{"compound": "hydrogenated amorphous silicon carbide (SiC:H) with 42% H (modelled as Si40C44H60)", "system": "reaction Si-C + HCl → Si-Cl + H-C of one molecule with one Si-C bond, at one 1.88 Å bond picked for a low transition state, with the attacked Si bonded to 3 C and 1 Si, and the leaving C to 2 H and 2 Si at angles of 111°, 111° and 112° to the bond", "method": "r2SCAN+rVV10", "remark": "this method missed its lab check on reaction energies; the glass is a bond-switching model", "reaction energy relative to the gas-phase molecule and the pristine glass (negative = exothermic) [eV]": -0.68}
{"compound": "gas-phase ion-pair formation e⁻ + V(NtBu)H3 → V(NtBu)H2⁺ (rearranged) + H⁻ + e⁻", "method": "ωB97M-V//ωB97X-D3(BJ)", "remark": "not checked against measurements; unsure, as CCSD(T) disagrees; the double hybrid and the other functionals disagree", "thermochemical threshold Eth(0 K) [eV]": 7.38}
{"compound": "W-substituted cubic SrTiO₃ (Pm-3m) ([W] = 6.2×10²⁰ cm⁻³, 3.7% of Ti sites)", "system": "neutral dopants arranged periodically, fixed undoped r2SCAN cell, without spin-orbit interaction", "method": "r2SCAN", "remark": "not checked against measurements", "folding-corrected band slope dE/dk at the Fermi surface relative to the undoped band's": 1.03, "spectral weight retained by the unfolded band at EF [%]": 70, "contribution of tungsten orbitals to the band on the Fermi surface (FS) [%]": 9.0, "replaced-atom character of the undoped band at the Fermi surface [%]": 3.6}
{"compound": "CoH(PF₃)₄* dissociation to Co(PF₃)₄* and H* on the Co/Si-terminated CoSi(100) surface at a preadsorbed P coverage of 5.1 nm⁻²", "system": "slab cell with a surface area of 1.56 nm²", "method": "RPBE//rev-vdW-DF2", "remark": "the reactant is unbound in this method, so this means little", "activation barrier relative to the adsorbed reactant [eV]": 1.63}
{"compound": "Sn_Ti substitutional defect in amorphous Ti₄₇N₃₃O₂₀", "system": "averaged over sites", "method": "r2SCAN", "remark": "a learned potential made the glass", "Bader charge of Sn [e]": 0.67, "Bader atomic volume of Sn [Å^3]": 17.5, "on-site magnetic moment of Sn [μB]": 0, "distance from Sn to its nearest neighbor [Å]": 2.18}
{"compound": "monoclinic HfO₂(1̄11) with oxygen replaced by sulfur at 0.8 per nm², starting from the clean surface", "system": "recoil ejection of Hf from the surface, kick along the outward normal to Hf, 5 Hf-O and 1 Hf-S bonds to the surface, 1.13 Å below the highest atom, 1.31 nm² cell at 0 K, one trajectory at 17.93 eV recoil", "method": "r2SCAN molecular dynamics", "ΔE_pot at 129.43 fs [eV]": 12.49, "ΔE_pot at 170.8 fs [eV]": 14.17, "ΔE_pot at 231.33 fs [eV]": 14.47, "ΔE_pot at 284.56 fs [eV]": 14.30}
{"compound": "(110) face of rutile SnO₂ without adsorbates", "system": "ligand transfer O* + BBr3 → O-BBr2* + Br*, which hands Br to a top Sn atom (originally bonded to 5 O), 1.29 nm² slab cell", "method": "r2SCAN+rVV10", "remark": "sensitive to the slab's thickness", "zero-point vibrational energy correction to the adsorption energy before reaction [eV]": 0.02, "reaction ZPE change, ΔZPE_rxn (product minus separated reactants) [eV]": 0.04}
{"compound": "Al₂O₃/cation-terminated In₀.₅Ga₀.₅As(001)", "system": "O atom (bonded to 4 Al at 1.77 to 2.15 Å; 4.8 Å from the defect's centre; 5.0 Å into the amorphous Al2O3 from the interface) at an O vacancy (charge +2; 0.8 Å into the amorphous Al2O3 from the interface) in a stack", "method": "PBEsol ΔSCF on HSE06 geometries", "remark": "atoms' shifts narrowly missed their lab check; one small model of the interface; the alloy is an ordered stand-in; atoms move off their sites", "O 1s binding energy shift relative to the average inside the defect-free amorphous Al₂O₃ [eV]": 1.04, "O 1s binding energy shift due to initial-state effects, relative to the line averaged over the interior of the amorphous Al₂O₃ before the defect is introduced [eV]": 1.33, "final-state contribution to the O 1s core-level shift relative to the mean line inside defect-free amorphous Al₂O₃ [eV]": -0.29}
{"compound": "the aqueous cleavage of the Ge-Ge bond of Ge(OH)3-GeH3 (a cluster model of germanium) by HF with H3O⁺", "system": "3 further explicit waters, etchant at 1 mol/L, its parts already together, associative path", "method": "LC-ωPBE-D3(BJ)/SMD//B3LYP-D4", "remark": "this method missed its lab check", "ΔG(separated reactants → reactant complex) at 25 °C [kJ/mol]": 16.8, "Gibbs free energy of the first transition state (Ge-F bond formation and 2 H transfers) relative to the separated reactants at 25 °C [kJ/mol]": 44.0, "G(first intermediate, adduct) − G(separated reactants) at 25 °C [kJ/mol]": 22.0, "free energy of the second transition state (Ge–Ge bond breaking, 2 hydrogen transfers) with respect to the isolated reactants at 25 °C [kJ/mol]": 195.1, "ΔG of the second intermediate vs. separated reactants (bond broken, new group bound to the center, 25 °C) [kJ/mol]": 195.3, "Gibbs free energy of the product complex relative to the separated reactants at 25 °C [kJ/mol]": 17.0}
{"compound": "fluorinated monoclinic HfO2(-111), with 18.3 F per nm²", "system": "reaction Hf* + 4 F* + DME(g) → Hf vacancy + HfF4(DME)(g) (DME = 1,2-dimethoxyethane) at a top Hf atom (originally bonded to 6 F; already out on the surface, 6.3 Å from its lattice site), in a rebuilt form of the surface, 1.31 nm² cell", "method": "ωB97M-V//r2SCAN+rVV10", "remark": "not checked against measurements; the surface has many rebuilt forms, and lower ones may exist; the surface is metastable, as it has a lower form", "overall reaction energy per removed atom [eV]": 1.07}
{"compound": "amorphous In-Zn-O with In:Zn = 1:5", "system": "O atom (neighbours Zn at 1.99 Å (which has 4 O), Zn at 2.01 Å (3 O), Zn at 2.02 Å (4 O), In at 2.19 Å (5 O); 2.57 Å from the defect) at an O vacancy with one H 3.3 Å away (charge 0; as H on metal; the missing O was bonded to 4 Zn; the metals nearest to the vacant site are In at 1.8 Å, Zn at 2.0 Å, Zn at 2.1 Å, In at 2.5 Å and Zn at 3.4 Å)", "method": "r2SCAN", "remark": "not checked against measurements; a learned potential made the glass; it may ionize in a larger cell; this form is never the stable one in HSE06", "¹⁷O Fermi contact term [MHz]": -69.2, "¹⁷O hyperfine principal value (smallest in magnitude) [MHz]": -58.4, "principal value of A(¹⁷O) with the second-largest magnitude [MHz]": -58.6, "largest-magnitude ¹⁷O A-tensor principal component [MHz]": -90.6}
{"compound": "substitutional N on an O site near the amorphous Al₂O₃/amorphous InGaZn₄O₇ interface", "system": "interface 1, depth 1.0 Å into a-InGaZn₄O₇, CN(Al) = 1, CN(Ga) = 2, CN(Zn) = 1", "method": "HISS", "remark": "one site in one model; shallow levels aren't counted; a nearby site is lower; a lower state of another sort isn't counted; includes a wider rearrangement of the stack; a more oxidized form may be more stable", "preferred charge state for a Fermi level at the valence band top of amorphous InGaZn₄O₇ [e]": 5, "thermodynamically stable charge state for EF at the a-InGaZn₄O₇ CBM [e]": -1}